Calculated properties

Calculations on As substituting for S in Ga2SeS in P63mc (under -1.5% of biaxial strain in the (0001) plane, 1 in 8) with SCAN (remark: doubtful: the moment doesn't fit the electron count, so bands are partly filled on this k-mesh) yield a net magnetic moment of the simulation cell (spin only) of 0.562 μ_B and a maximum atom-resolved spin moment of 0.060 μ_B.
Calculations on Sn_Al (site 2 of 3) in ordered Ga0.5Al1.5O3 in R3 (16.7% Sn doping) with GGA-PBE (remark: doubtful) yield a net magnetic moment of the simulation cell (spin only) of 0.440 μ_B and a maximum atom-resolved spin moment of 0.071 μ_B.
Calculations on Ga substituting for Si in Zn2SnSiO6 in P21/c (1 in 4) with GGA-PBEsol yield a net magnetic moment of the simulation cell (spin only) of 0.978 μ_B and a maximum atom-resolved spin moment of 0.071 μ_B.
With GGA-PBE, we obtain for Pb_Li (3-fold site) in HfLi2O6W in R3 (site fraction 1/8) (remark: doubtful) a net magnetic moment of the simulation cell (spin only) of 0.177 μ_B and a maximum atom-resolved spin moment of 0.043 μ_B.
Calculations on B_C in a sheet of C (doped with 12.5% boron, biaxially strained in-plane by +2%) with LDA (remark: doubtful) yield a net magnetic moment of the simulation cell (spin only) of 0.110 μ_B and a maximum atom-resolved spin moment of 0.010 μ_B.
With GGA-PBE, we obtain for H_O (4-fold site) in NbO4Y in P2/c (site fraction 1/16) a net magnetic moment of the simulation cell (spin only) of 1 μ_B and a maximum atom-resolved spin moment of 0.432 μ_B.
Calculations on neutral V_Ba in B1 BaO (32-atom supercell) with r²SCAN yield a net magnetic moment of the simulation cell (spin only) of 1.999 μ_B and a maximum atom-resolved spin moment of 0.252 μ_B.
Calculations on neutral Li_i in wurtzite MgTe (36-atom supercell) with PBE+D3(BJ) (remark: doubtful) yield a net magnetic moment of the simulation cell (spin only) of 0.499 μ_B and a maximum atom-resolved spin moment of 0.097 μ_B.
Calculations on neutral V_Ge in ilmenite-type GeMgO3 in R-3 (40-atom supercell) with GGA-PBEsol yield a net magnetic moment of the simulation cell (spin only) of 4 μ_B and a maximum atom-resolved spin moment of 0.487 μ_B.
With GGA-PBEsol, we obtain for Cu_Mn in AlFe2Mn in I4/mmm (site fraction 1/8) (remark: doubtful: the moment doesn't fit the electron count, so bands are partly filled on this k-mesh) a net magnetic moment of the simulation cell (spin only) of 2.889 μ_B and a maximum atom-resolved spin moment of 2.212 μ_B.
Calculations on Cd_Al in AlLuO3 in R3c (12.5% Cd doping) with GGA-PBEsol yield a net magnetic moment of the simulation cell (spin only) of 0.999 μ_B and a maximum atom-resolved spin moment of 0.094 μ_B.
With r²SCAN, we obtain for neutral V_Si (site 2 of 3) in GeN8Si3Sn2 in Pm (28-atom supercell) (remark: doubtful) a net magnetic moment of the simulation cell (spin only) of 2.001 μ_B and a maximum atom-resolved spin moment of 0.594 μ_B.
Calculations on neutral N_i in ordered Al0.75In0.25N in P-43m (32-atom supercell) with GGA-PBE yield a net magnetic moment of the simulation cell (spin only) of 1 μ_B and a maximum atom-resolved spin moment of 0.279 μ_B.
With LDA, we obtain for neutral B_i in As5B2Ga3 in Cm (30-atom supercell) (remark: doubtful: the moment doesn't fit the electron count, so bands are partly filled on this k-mesh) a net magnetic moment of the simulation cell (spin only) of 0.709 μ_B and a maximum atom-resolved spin moment of 0.271 μ_B.
With GGA-PBEsol, we obtain for neutral V_Zn in CdO4SnZn in Imma (28-atom supercell) a net magnetic moment of the simulation cell (spin only) of 1.999 μ_B and a maximum atom-resolved spin moment of 0.294 μ_B.
With r²SCAN, we obtain for neutral H_i in Ca3GeO in Imma (30-atom supercell) (remark: doubtful) a net magnetic moment of the simulation cell (spin only) of 0.259 μ_B and a maximum atom-resolved spin moment of 0.030 μ_B.
Calculations on V substituting for Cd in MgCdTe2 in R3m (under +0.75% of biaxial strain in the (0001) plane ({111} on the underlying cubic axes), 25% V) with LDA (VWN) yield a net magnetic moment of the simulation cell (spin only) of 3 μ_B and a maximum atom-resolved spin moment of 2.451 μ_B.
With GGA-PBE, we obtain for Ga_Sn in Mg2N4SiSn in I-4 (site fraction 1/4) a net magnetic moment of the simulation cell (spin only) of 0.935 μ_B and a maximum atom-resolved spin moment of 0.072 μ_B.
Calculations on a neutral H vacancy in KH2PO3S in Cm (32-atom cell) with r²SCAN yield a net magnetic moment of the simulation cell (spin only) of 1 μ_B and a maximum atom-resolved spin moment of 0.388 μ_B.
With GGA-PBEsol, we obtain for neutral Al_As (site 4 of 4) in Al5As7In2 in I-4m2 (28-atom supercell) (remark: doubtful) a net magnetic moment of the simulation cell (spin only) of 0.496 μ_B and a maximum atom-resolved spin moment of 0.044 μ_B.
Calculations on Sc substituting for Cr in rutile CrO2 in P42/mnm (1 in 8) with HSE yield a net magnetic moment of the simulation cell (spin only) of 13 μ_B and a maximum atom-resolved spin moment of 2.376 μ_B.
With GGA-PBE, we obtain for a neutral Sr vacancy in BaSr2O3 in P-3m1 (24-atom cell) a net magnetic moment of the simulation cell (spin only) of 2 μ_B and a maximum atom-resolved spin moment of 0.194 μ_B.
Calculations on a neutral H interstitial in H2InCrO4 in Pm (32-atom cell) with LAK yield a net magnetic moment of the simulation cell (spin only) of 13 μ_B and a maximum atom-resolved spin moment of 3.250 μ_B.
With GGA-PBEsol, we obtain for neutral As_i in ordered In0.4Ga0.6As in P1 (30-atom supercell) (remark: doubtful: the moment doesn't fit the electron count, so bands are partly filled on this k-mesh) a net magnetic moment of the simulation cell (spin only) of 0.779 μ_B and a maximum atom-resolved spin moment of 0.188 μ_B.